Crystal; Functional; Remark; Reaction energy relative to isolated adsorbed species, without coadsorbate interactions [eV]
the reaction CH3CH* → CH3C* + H* on W(110); RPBE//rev-vdW-DF2; not checked against measurements; -1.07